Simulation summary

According to PBEsol, the band of the Si-Si stretch of Si bonded to three Cl and Si (mixed with the symmetric Si-Cl stretch of Cl bonded to Si; one mode per cell) at the reacting site after the step SiHCl3(g) → SiCl3* + H* (at the two atoms of one dimer (bare Si and bare Si)) on bare Si(001)-2×1 (2.4 nm² surface cell) (remark: the product may have lower forms) has a harmonic wavenumber of 530 cm-1. At the PBEsol level, the band of the O-H stretch of OH bonded to Si (one mode per cell) at the reacting site before the step O-H* + SiMe3(OEt) → O-SiMe3* + EtOH on amorphous SiO$_2$ with a surface OH density of 4.1 nm⁻² (1.5 nm² surface cell) (remark: such values missed their lab check in r2SCAN+rVV10; one small patch, and a learned potential made the glass) shows a harmonic wavenumber of 3733 cm-1.